GaAlAsSb (Pmm2), -1% biaxial strain in the (001) plane by LAK -> energy difference ΔE with respect to the unstrained lattice 1.520 meV/atom, ⟨σ∥⟩ (tension positive) -0.992 GPa